Computed values

DFT (r2SCAN) predicts that Tb2MgGe3 [Pnma] has an enthalpy of formation of -0.75 eV per atom.